compound & space group & case & method & remark & result \\
\hline
orthorhombic Co$_{12}$MoNbTa$_2$ & Imm2 & - & DFT (PBE) & - & mean bond length at the Mo site for 12-fold coordination 2.563 Å \\
orthorhombic KO$_4$SrV & Pnma & Y$_{\mathrm{Sr}}$, 1 in 4 & rSCAN & - & total spin moment m$_s$ of the cell 1 μ_B; max. atomic spin moment m$_s$ 0.599 μ_B \\
rhombohedral Au$_6$Cu (11$\bar{2}$0) surface & R$\bar{3}$m & 7.3 Å film & r2SCAN meta-GGA & doubtful: it includes the strain energy of another functional's geometry & surface energy σ 1.17 J m-2 \\
rhombohedral AlAsGaN & R3m & neutral As$_{\mathrm{N}}$, 28-atom cell & DFT-LDA & - & DOS near E$_F$ (about ±0.4 eV) 0.140 states/eV per atom \\
GaSe & - & sheet & TPSS & doubtful: it includes the strain energy of another functional's geometry & E$_f$ -0.60 eV/atom \\
monoclinic ordered Zr$_{0.5}$Ti$_{0.5}$S$_3$ & Pm & - & DFT-LDA & doubtful: it includes the strain energy of another functional's geometry & E$_f$ -1.29 eV/atom \\
orthorhombic ordered Hf$_{0.25}$Ti$_{0.75}$N & Cmmm & Bi$_{\mathrm{Ti}}$ (site 1 of 2), 1 in 12 & r2SCAN meta-GGA & - & cell length a 6.183 Å; lattice constant b 8.746 Å; cell parameter along the c axis 3.112 Å; mean dopant–neighbour distance over the 6 closest atoms 2.340 Å; lattice volume change on a per-atom basis 4.457 % \\
hexagonal HfMoN$_2$ (11$\bar{2}$0) surface & P$\bar{6}$m2 & 8.8 Å film & DFT (PBEsol) & - & DOS near E$_F$ (about ±0.2 eV) 0.444 states/eV per atom \\
monoclinic Ge$_2$Si$_4$W$_3$ & C2/m & - & MACE-MPA-0 (machine-learned potential) & without LO-TO splitting & highest phonon wavenumber at q = 0 (without LO–TO splitting) 378 cm-1 \\
ZrTiO4 & C2/m & (110) surface, 7.4 Å film & DFT (PBEsol) & - & electron affinity 3.85 eV \\
rock-salt SSr (001) surface & - & 11.8 Å film & DFT (PBEsol) & - & electron affinity 2.25 eV \\
trigonal PtS$_2$ & P$\bar{3}$m1 & two-dimensional structure, 2 layers & DFT-LDA & - & cleavage energy 0.36 J m-2 \\
orthorhombic CaO$_4$Zn$_3$ & Amm2 & - & DFT (PBEsol) & - & volume per atom 13.6 Å³/atom \\
rhombohedral ordered LiCl$_{0.6}$Br$_{0.4}$ & R$\bar{3}$m & - & DFT-LDA & - & E$_f$ -1.94 eV/atom \\
monoclinic Br$_2$H$_8$N$_4$Zn & C2/m & Si$_{\mathrm{N}}$, 1 in 8 & DFT-LDA & - & total spin moment m$_s$ of the cell 1 μ_B \\
monoclinic HfN$_6$Zr$_5$ & C2/m & - & PET-OMAD-S (machine-learned potential) & - & volume per atom 11.7 Å³/atom \\
NaCl-type BrRb (110) surface & - & 9.7 Å film & PBE+D3 & - & electron affinity 1.66 eV \\
orthorhombic LaOS & Cmce & - & r2SCAN+D3(BJ) & - & E$_f$ -2.98 eV/atom \\
1T-PtTe$_2$ (10$\bar{1}$0) surface & - & 3.5 Å film & DFT (PBEsol) & - & average nearest-neighbor distance ⟨d$_{NN}$⟩ 2.615 Å; film thickness (nucleus to nucleus) 1.704 Å; minimum interatomic distance 2.615 Å \\
defect chalcopyrite In$_2$Se$_4$Zn & - & Hg$_{\mathrm{In}}$ (site 1 of 2), 1 in 10 & DFT-LDA & - & substitution energy 1.64 eV \\
TiOBr & Pmmn & sheet, 1 layer & r2SCAN+rVV10 & - & vacuum work function 4.87 eV \\
monoclinic ordered Sn$_{0.5}$Ge$_{0.5}$SSe & P2/m & two-dimensional structure, 1 layer & r2SCAN+D3(BJ) & - & computed E$_g$ 0.47 eV \\
monoclinic CaCo$_4$Si$_4$Zr (010) surface & C2/m & 3.8 Å film & DFT (PBEsol) & - & vacuum work function 4.32 eV \\
orthorhombic ordered Ga$_{0.5}$Al$_{0.5}$N (100) surface & Pmn2$_1$ & 4.7 Å film & PBE+D3(BJ) & - & computed direct band gap 1.706 eV \\